OFR2 predicts that the Mo-Zn-Al compound Mo9Zn7Al20 (space group Fmmm) has a total magnetic moment per atom of 0.00 Bohr magnetons per atom.
optB86b-vdW predicts that Nb2SiSe4Cl3 (space group R3) has a total magnetic moment per atom of 0.00 Bohr magnetons per atom.
r2SCAN+rVV10 predicts that Sn7Sr9K8HCl38F (space group P1) has a total magnetic moment per atom of 0.00 Bohr magnetons per atom.
r²SCAN gives Sb2SiO5 (space group P21) a total magnetic moment per atom of 0.00 Bohr magnetons per atom.
r²SCAN gives Zn3CoSe4 (zinc cobalt selenide) (space group P-4m2) a total magnetic moment per atom of 0.00 Bohr magnetons per atom.
r²SCAN gives KGa3O5 (potassium gallium oxide) (space group Pna21) a total magnetic moment per atom of 0.00 Bohr magnetons per atom.
r²SCAN gives Mo4AgB4Sb (space group C2221) a total magnetic moment per atom of 0.00 Bohr magnetons per atom.
r2SCAN+rVV10 predicts that BaHg6In14Se14 (barium mercury indium selenide) (space group P-6) has a total magnetic moment per atom of 0.00 Bohr magnetons per atom.
r²SCAN predicts that the Ce-Cu-Cd compound CeCu4Cd (space group F-43m) has a total magnetic moment per atom of 0.00 Bohr magnetons per atom.
vdW-DF-cx gives InAsS3 (space group Cmc21) a total magnetic moment per atom of 0.00 Bohr magnetons per atom.
PBEsol predicts that the Y-Ni-Cu compound YNi2Cu3 (space group Imm2) has a total magnetic moment per atom of 0.00 Bohr magnetons per atom.
r²SCAN predicts that Sr2LuCu4O8 (space group Cmmm) has a total magnetic moment per atom of 0.00 Bohr magnetons per atom.
HSE06+D3 gives Bi2OS2 (space group P4/nmm) a total magnetic moment per atom of 0.00 Bohr magnetons per atom.
r²SCAN gives CsSmS2 (cesium samarium sulfide) (space group R-3m) (remark: 4f moments left out) a total magnetic moment per atom of 0.00 Bohr magnetons per atom.
r2SCAN+rVV10 gives GdAg7CdSn3Te4Se8 (space group P1) (remark: the magnetic order is undecided) a total magnetic moment per atom of 0.29 Bohr magnetons per atom.
r2SCAN-L gives the Ti-Rh-Al compound TiRh3Al2 (space group P4/nmm) a total magnetic moment per atom of 0.00 Bohr magnetons per atom.
r2SCAN+rVV10 gives Cd3ZnO4 (space group R-3m) a total magnetic moment per atom of 0.00 Bohr magnetons per atom.
r²SCAN predicts that MoB2O6 (space group P2/m) has a total magnetic moment per atom of 0.00 Bohr magnetons per atom.
r²SCAN gives AlPO4 (space group P-421c) a total magnetic moment per atom of 0.00 Bohr magnetons per atom.
r²SCAN predicts that Pd4Ga3Sn (space group P21) has a total magnetic moment per atom of 0.00 Bohr magnetons per atom.
r²SCAN predicts that Zr6CN (space group P-31c) has a total magnetic moment per atom of 0.00 Bohr magnetons per atom.
r2SCAN+rVV10 predicts that La7BaAs6TeS (space group Pmmm) has a total magnetic moment per atom of 0.00 Bohr magnetons per atom.
PBEsol gives Hf3HgB4Bi (space group P3m1) a total magnetic moment per atom of 0.00 Bohr magnetons per atom.
r²SCAN predicts that Pt19Ag6Au5B4 (platinum silver gold boride) (space group Pm) has a total magnetic moment per atom of 0.00 Bohr magnetons per atom.
HSE06 predicts that Sc4Sn3O12 (scandium tin oxide) (space group P-1) has a total magnetic moment per atom of 0.00 Bohr magnetons per atom.
r²SCAN predicts that Na3AuRu4O12 (sodium gold ruthenium oxide) (space group R3) has a total magnetic moment per atom of 0.00 Bohr magnetons per atom.
r2SCAN+rVV10 gives the Pd-Cu-Be compound PdCu2Be6 (space group I41/amd) a total magnetic moment per atom of 0.00 Bohr magnetons per atom.
r2SCAN+rVV10 predicts that Sb23O30F3 (space group Cm) has a total magnetic moment per atom of 0.00 Bohr magnetons per atom.
HSE06 gives Y3NbO7 (yttrium niobium oxide) (space group C2221) a total magnetic moment per atom of 0.00 Bohr magnetons per atom.
r²SCAN predicts that MnFeGe (manganese iron germanide) (space group P-3m1) has a total magnetic moment per atom of 0.56 Bohr magnetons per atom.
r2SCAN+rVV10 predicts that the Li-Rh-Cd-Sn compound LiRhCdSn (space group P63mc) has a total magnetic moment per atom of 0.00 Bohr magnetons per atom.
r²SCAN gives the Pd-Pb-Bi compound Pd3Pb3Bi4 (space group P4/m) a total magnetic moment per atom of 0.00 Bohr magnetons per atom.